First-principles data

Crystal & Symmetry & Functional & Magnetic moment per atom [μB/atom] \\
\hline
CaNiFeO(PO$_{4}$)$_{2}$ & Pnma, orthorhombic & r2SCAN+U & 0.29 \\
SrCuNi2F8 & Cmmm & r2SCAN+U & 0.00 \\
HfMnIr$_{2}$ & Pmmm, orthorhombic & r2SCAN meta-GGA & 0.00 \\
Ce$_{4}$NiOS$_{6}$ & P6$_{3}$mc, hexagonal & r2SCAN meta-GGA & 0.17 \\